Q: What does TASK give for Li2Tl2STe3 [C2] (-0.5% biaxial strain in the (001) plane)?
A: The theoretical direct band gap is 1.390 eV.

Q: What does HSE give for TaAgNiCu [No. 119] (remark: doubtful: it includes the strain energy of another functional's geometry)?
A: The formation enthalpy is 0.3 eV atom⁻¹.

Q: What does MACE-MPA-0 (machine-learned potential) give for Rb2SCl4IBr [No. 107]?
A: The formation enthalpy is -1.0 eV atom⁻¹.

Task: estimate the r²SCAN result for Ba2AuP [No. 166].
Answer: cell parameter a 4.705 Å, c 22.98 Å, D_calc 5.683 g/cm^3 and nearest-neighbor distance averaged over all atoms 3.262 Å

Q: What does HSE give for Cs2GeP2 [No. 72]?
A: The theoretical direct band gap is 2.399 eV.

Task: estimate the r²SCAN result for FeNiSi2 [No. 123].
Answer: mean atomic volume 11 Å³ per atom

Q: What does r²SCAN give for Ge5SSe3Te [No. 160] (remark: without LO-TO splitting)?
A: The highest Γ-point phonon frequency is 253 cm-1.

Q: What does r²SCAN give for Cs2PbBr2ClI [No. 107]?
A: The me* is 0.29 mₑ.

Q: What does r²SCAN give for Zr3NiCu2Al3 [No. 189]?
A: The cell parameter a is 6.520 Å, the c is 3.973 Å, the D_calc is 6.134 g/cm^3 and the nearest-neighbor distance averaged over all atoms is 2.571 Å.

Task: estimate the AM05 result for Mn6InGaC2 [Fm-3m] (+1% uniaxial strain along [001]).
Answer: theoretical E_gap 0.0 eV

Q: What does r²SCAN give for In2Ga2P3Sb [No. 160] (remark: without LO-TO splitting)?
A: The highest Γ-point phonon frequency is 358 cm-1.

Task: estimate the PET-OMat-S (machine-learned potential) result for Ga3AlN3Sb [R3m].
Answer: formation enthalpy -0.1 eV atom⁻¹

Q: What does mBEEF give for Pb2BO3Br [P321]?
A: The formation enthalpy is -1.8 eV atom⁻¹.

Q: What does MGGAC give for Li2HfI6 [No. 162]?
A: The theoretical E_gap is 2.8 eV.

Q: What does r²SCAN give for SnSi3 [Pmmn] (-2.25% biaxial strain in the (010) plane, other dimensions held) (remark: without LO-TO splitting)?
A: The highest Γ-point phonon frequency is 519 cm-1.

Q: What does PBEsol+D3(BJ) give for Sn5Pb4Si [R3m]?
A: The theoretical E_gap is 0.0 eV.

Task: estimate the HISS result for SiGe3 [No. 160].
Answer: theoretical E_gap 1.2 eV

Task: estimate the r²SCAN result for InGaZnO4 [R3m] (+2% uniaxial strain along [0001]).
Answer: mean atomic volume 12 Å³ per atom

Q: What does HSE give for epsilon-Co3N (+1.5% strain applied along the [0001] axis) (remark: doubtful: the cell isn't fully relaxed)?
A: The theoretical E_gap is 0.0 eV.

Task: estimate the HSE result for Rb2NbSeI2Br3 [Fmm2].
Answer: mean atomic volume 38 Å³ per atom

Q: What does GGA-PBEsol give for Sc2Ru3Sn [No. 65]?
A: The polycrystalline longitudinal sound velocity is 5.600 km/s, the transverse sound velocity vt of the polycrystalline aggregate is 2.961 km/s and the elastic Debye temperature θD is 391.6 K.

Task: estimate the r²SCAN result for LiAg2Al3Te6 [No. 157].
Answer: hole effective mass mh* harmonically averaged over directions 0.380 mₑ, maximum phonon frequency at Γ (simulation cell) 328.4 cm-1 and enthalpy of mixing ΔH_mix from the P3m1 end members AgAlTe2 and LiAlTe2 -0.974 meV atom⁻¹

Task: estimate the GGA-PBEsol result for GaAuO3 [No. 65].
Answer: bulk modulus B 169 GPa

Task: estimate the optB86b-vdW result for Mg3Cu4Al [No. 123].
Answer: D(E) averaged from about 0.2 eV below to about 0.2 eV above EF 0.273 states/eV per atom

Task: estimate the r²SCAN result for Tl2AsBi [No. 122] (remark: without LO-TO splitting).
Answer: highest Γ-point phonon frequency 175 cm-1

Task: estimate the GGA-PBEsol result for Mg2HgO3 [No. 187].
Answer: formation enthalpy -1.8 eV atom⁻¹

Q: What does GGA-PBEsol give for Al5BN6 [No. 157] (+1% strain applied along the [0001] axis) (remark: without LO-TO splitting)?
A: The highest Γ-point phonon frequency is 795 cm-1.

Q: What does PET-OMat-S (machine-learned potential) give for Y2TiNbGe2 [No. 115]?
A: The bulk modulus B is 86 GPa.

Q: What does r²SCAN give for Ni2CuSn [I4/mmm] (+1% biaxial strain in the (001) plane)?
A: The lattice strain Δd/d0 of the (001) planes is -1.804 %.

Task: estimate the HSE result for CaSiPAs [No. 24].
Answer: theoretical direct band gap 2.178 eV

Q: What does DFT-LDA give for SnNbS3Se [No. 156]?
A: The mean atomic volume is 20 Å³ per atom.

Q: What does GGA-PBEsol give for KLi2As [No. 59]?
A: The formation enthalpy is -0.6 eV atom⁻¹.